Crystal, Symmetry, System, Method, Remark, Result
BN, "F-43m, no. 216", -, r²SCAN, -, maximum longitudinal piezoelectric coefficient e33* 1.11 C/m²; longitudinal d_max 1.2 pC/N; max. shear d coefficient 2.1 pC/N; hydrostatic d coefficient magnitude 0.0 pC/N; maximum longitudinal piezoelectric voltage coefficient 18.8 mV m/N; largest squared electromechanical coupling coefficient for thickness vibration 2.0 %
NbRhSi, "Pnma, no. 62", electron carriers, r2SCAN with spin–orbit coupling, "The undoped crystal's own electrons and holes change the coefficient by 10 μV/K or more up to 10²¹ per cm³ at 300 K, up to 10²¹ at 600 K and up to 10²¹ at 900 K, and the second set's often at heavier doping and lower temperature too. Those values, of which some even have their sign reversed, hang on the overlap, and on giving electrons and holes the same relaxation time. HSE06 gives these bands no gap", thermopower S with 1e+18 carriers/cm³ at 600 K 10 uV/K; thermopower S with 1e+19 carriers/cm³ at 600 K 10 uV/K; thermopower S with 1e+20 carriers/cm³ at 600 K 8 uV/K; thermopower S with 1e+21 carriers/cm³ at 600 K -8 uV/K
CuAlCl4, P-42c, electrons, r2SCAN with spin–orbit coupling, -, thermopower S with 1e+18 carriers/cm³ at 900 K -526 uV/K; thermopower S with 1e+19 carriers/cm³ at 900 K -330 uV/K; thermopower S with 1e+20 carriers/cm³ at 900 K -151 uV/K
BiGaO3, Cm, -, r²SCAN, -, refractive index with the optical electric field at polar angle 13° from the z-axis and azimuthal angle 180° from the x-axis 2.109; refractive index with the optical electric field at polar angle 77° from the z-axis and azimuthal angle 0° from the x-axis 2.320; refractive index for light polarized along the b axis 2.322
chalcopyrite MgSiP2, -, -, r²SCAN, -, heat capacity per unit mass at room temperature 0.727 J/(g K)
monoclinic GaAlO3, -, at 600 K, r²SCAN, -, upper cut-off frequency enclosing 50% of the integrated spectral thermal conductivity κ(ω) 105 1/cm; upper cut-off frequency enclosing 90% of the integrated spectral thermal conductivity κ(ω) 293 1/cm
Zn2MoO4(SeO3), "P2_1, no. 4", electron carriers, r2SCAN with spin–orbit coupling, -, largest ratio of power factor to scattering time at room temperature 8.4 ×10¹⁰ W/(m K² s); largest ratio of power factor to scattering time at 600 K 13 ×10¹⁰ W/(m K² s); largest ratio of power factor to scattering time at 900 K 13 ×10¹⁰ W/(m K² s)
Ca4Ti3O10, "Pbca, no. 61", -, r²SCAN, -, "RMS atomic displacement (O, a axis, 298 K) 0.081 Å; square root of the b-axis mean-square displacement of O at 298 K 0.084 Å; √⟨u_c²⟩ of O at 298 K 0.080 Å"
high-temperature monoclinic CrI3, -, -, r2SCAN+U+rVV10, -, mean vibrational wavenumber of the Cr sublattice 208 1/cm; mean vibrational wavenumber of the I sublattice 89 1/cm
AgCd2GaS4, Pmn21, -, r²SCAN, -, compressive thermal stress along a per unit temperature rise in a fixed cell at room temperature 1.4 MPa/K; b-axis thermal pressure coefficient at room temperature 1.1 MPa/K; thermal pressure coefficient along the c axis at room temperature 1.2 MPa/K
SrBr2·H2O, "Pnma, no. 62", -, r²SCAN, -, mean onsite force constant of the strontium atoms 67 N/m; mean onsite force constant of the oxygen atoms 582 N/m; mean onsite force constant of the hydrogen atoms 280 N/m; mean onsite force constant of the bromine atoms 43 N/m
ordered Cs0.5K0.5ClO4, "R-3m, no. 166", electron carriers, HSE06 with spin–orbit coupling, -, thermopower S with 1e+18 carriers/cm³ at 900 K -556 uV/K; thermopower S with 1e+19 carriers/cm³ at 900 K -359 uV/K; thermopower S with 1e+20 carriers/cm³ at 900 K -174 uV/K